{"formula": "MoCu3AsSe3", "sg": "Pma2", "xc": "SCAN", "formation energy per atom [eV per atom]": -0.3}